| compound | space group | case | functional | remark | energy of the CO dissociation transition state with the r2SCAN functional [eV] |
|---|---|---|---|---|---|
| As1 Hf1 | Cmcm | (010) facet | DFT (r2SCAN) | on (010), next to Hf, at a higher saddle than the lowest, with the bond at 1.28 Å | -0.979 |